Simulation summary

MgSi3 [P2_1/c, no. 14]
functional: r2SCAN meta-GGA
ρ: 2.20 g/cm³
decomposition energy ΔE_d (compound minus competing phases): 77 meV/atom
cohesive energy: 3.93 eV per atom

BiO4Pt [P2, no. 3]
functional: r2SCAN+rVV10
ρ: 10.03 g/cm³
decomposition energy ΔE_d (compound minus competing phases): 69 meV/atom
cohesive energy: 4.28 eV per atom
DOS at the Fermi level: 0.23 per eV per atom

Cu2SeO6 [P-1]
functional: r2SCAN+U
ρ: 4.68 g/cm³
decomposition energy ΔE_d (compound minus competing phases): 35 meV/atom

Ba2Ir2S5 [P1]
functional: r2SCAN meta-GGA
ρ: 5.53 g/cm³
decomposition energy ΔE_d (compound minus competing phases): 125 meV/atom
cohesive energy: 4.92 eV per atom

MgPo [F-43m, no. 216]
functional: r2SCAN+rVV10
ρ: 5.33 g/cm³
decomposition energy ΔE_d (compound minus competing phases): -367 meV/atom
cohesive energy: 2.86 eV per atom
measured: MgPo (NiAs type, P63/mmc): density = 6.7 g/cm³ (calculated from lattice parameters)

Ag3Ge2 [C2/m, no. 12]
functional: r2SCAN meta-GGA
ρ: 7.67 g/cm³
decomposition energy ΔE_d (compound minus competing phases): 142 meV/atom
cohesive energy: 3.13 eV per atom
DOS at the Fermi level: 0.23 per eV per atom

BaCdOS [I-4m2, no. 119]
functional: r2SCAN meta-GGA
ρ: 5.61 g/cm³
decomposition energy ΔE_d (compound minus competing phases): 82 meV/atom
cohesive energy: 4.04 eV per atom

N7O3Sc9 [Cm, no. 8]
functional: r2SCAN meta-GGA
ρ: 4.09 g/cm³
decomposition energy ΔE_d (compound minus competing phases): 61 meV/atom
cohesive energy: 6.68 eV per atom

Ca3MoO5 [Cmcm, no. 63]
functional: r2SCAN+U
ρ: 4.02 g/cm³
decomposition energy ΔE_d (compound minus competing phases): 174 meV/atom

HgO6V2 [Pbcn, no. 60]
functional: r2SCAN meta-GGA
ρ: 6.46 g/cm³
decomposition energy ΔE_d (compound minus competing phases): 28 meV/atom
cohesive energy: 5.01 eV per atom

Co3Hf2Si [P6_3/mmc, no. 194]
functional: r2SCAN meta-GGA
ρ: 11.70 g/cm³
decomposition energy ΔE_d (compound minus competing phases): 43 meV/atom
cohesive energy: 5.80 eV per atom
DOS at the Fermi level: 0.74 per eV per atom

CCu3LaO5 [C2/m, no. 12]
functional: r2SCAN+rVV10
ρ: 5.25 g/cm³
decomposition energy ΔE_d (compound minus competing phases): 95 meV/atom
cohesive energy: 5.49 eV per atom

CaSi10N14 [P3m1]
functional: r2SCAN meta-GGA
ρ: 3.43 g/cm³
decomposition energy ΔE_d (compound minus competing phases): 238 meV/atom
cohesive energy: 5.71 eV per atom

Cu2O5V [P2_1/c, no. 14]
functional: r2SCAN meta-GGA
ρ: 4.92 g/cm³
decomposition energy ΔE_d (compound minus competing phases): 23 meV/atom
cohesive energy: 4.80 eV per atom

MoSi2Ti [Pmc2_1, no. 26], no spin
functional: r2SCAN meta-GGA
ρ: 5.83 g/cm³
cohesive energy: 5.49 eV per atom
DOS at the Fermi level: 0.285 per eV per atom

AgGaSnO2 [P1]
functional: r2SCAN+rVV10
ρ: 7.60 g/cm³
decomposition energy ΔE_d (compound minus competing phases): 63 meV/atom
cohesive energy: 4.38 eV per atom
DOS at the Fermi level: 0.11 per eV per atom

Be2Te3Zn [Cc, no. 9]
functional: r2SCAN+rVV10
ρ: 5.34 g/cm³
decomposition energy ΔE_d (compound minus competing phases): 9 meV/atom
cohesive energy: 3.30 eV per atom

NbO4Se [Pnma, no. 62]
functional: r2SCAN+rVV10
ρ: 4.62 g/cm³
decomposition energy ΔE_d (compound minus competing phases): 9 meV/atom
cohesive energy: 5.47 eV per atom

GeO6Ti2 [P321, no. 150]
functional: r2SCAN+rVV10
ρ: 4.93 g/cm³
cohesive energy: 6.30 eV per atom

ordered Zr0.5Ti0.5Mn [Fm-3m, no. 225]
functional: r2SCAN meta-GGA
ρ: 6.15 g/cm³
decomposition energy ΔE_d (compound minus competing phases): 109 meV/atom
cohesive energy: 4.23 eV per atom
DOS at the Fermi level: 1.64 per eV per atom

Cd4CuNi3Zn4 [Amm2, no. 38]
functional: r2SCAN+rVV10
ρ: 9.13 g/cm³
decomposition energy ΔE_d (compound minus competing phases): 77 meV/atom
cohesive energy: 2.65 eV per atom
DOS at the Fermi level: 0.35 per eV per atom

Ca3NbO5 [P-1, no. 2]
functional: r2SCAN meta-GGA
ρ: 4.13 g/cm³
decomposition energy ΔE_d (compound minus competing phases): 84 meV/atom
cohesive energy: 6.08 eV per atom

FeScTaO5 [P4/nmm]
functional: r2SCAN+U
ρ: 4.70 g/cm³
decomposition energy ΔE_d (compound minus competing phases): 274 meV/atom

Mg2PtSi [P63/mmc]
functional: r2SCAN meta-GGA
ρ: 6.70 g/cm³
decomposition energy ΔE_d (compound minus competing phases): -12 meV/atom
cohesive energy: 4.11 eV per atom
DOS at the Fermi level: 0.20 per eV per atom